Task: estimate the r2SCAN+rVV10 result for the reaction O-H* + SiH3Cl → O-SiH3* + HCl (first ligand exchange) on SiO₂(101) (α-cristobalite, 4.9 single silanols/nm²) (1.63 nm² cell) (remark: this method missed its lab check on barriers).
Answer: barrier height ΔE‡ referenced to the adsorbed reactant state 0.77 eV, transition-state energy relative to the separated reactants 0.39 eV, back-reaction barrier from the surface-bound products 0.73 eV and effective barrier with desorption included (largest climb from any state to a later one along the reaction path) 0.77 eV

Task: estimate the HSE06-D3(BJ)//r2SCAN+rVV10 result for the reaction GeCl4(g) → GeCl3* + Cl* (dissociative adsorption) at neighbouring atoms of two dimers in one row (bare Si and bare Si) on otherwise H-terminated Si(001)-(2×1) (2.36 nm² cell) (remark: r2SCAN+rVV10 missed its lab check on barriers; a lower path may exist).
Answer: forward reaction barrier from the adsorbed state 0.20 eV, transition-state energy relative to the separated reactants -0.33 eV, reverse activation barrier Ea(rev) 3.20 eV and effective energy barrier (largest climb from any state to any later state on the path) 0.20 eV

Q: What does HSE06-D3(BJ)//r2SCAN+rVV10 give for the etch step (*N)2(*NH)Si(OH) + H2O(g) → (*N)(*NH)Si(OH)2 + *NH (H2O breaking the Si-N back bond (to *N), with a neighbouring group of the surface as the proton's relay) on amorphous Si₃N₄ functionalized with NH₂ (4.3/nm²) and NH (4.3/nm²) (at the Si that starts bonded to O at 1.64, N at 1.71, N at 1.79 and N at 1.86 Å, whose 1.86 Å bond breaks, 1.16 nm² cell) (remark: r2SCAN+rVV10 missed its lab check on barriers; a higher saddle may lie on the way; a lower path may exist; its edge-sharing tetrahedra may be unusually reactive; one patch of a glass that a learned potential made; one site of one small amorphous model; the surface is metastable, as it has a lower form)?
A: The ΔE‡ relative to the adsorbed reactants is 1.73 eV, the transition-state energy relative to the separated reactants is 1.05 eV and the backward barrier is 2.90 eV.

Q: What does r2SCAN+rVV10 give for the reaction GeH2* → Ge* + H2(g) (elimination from an adsorbed fragment; the group's H leaves with one of its own H atoms) bridging the two atoms of one dimer (Ge and Ge) on otherwise H-terminated Ge(001)-(2×1) (2.56 nm² cell) (remark: not checked against measurements; the surface rearranged as it relaxed)?
A: The activation energy Ea is 1.13 eV and the reverse barrier height with respect to the products in their adsorbed state is 0.43 eV.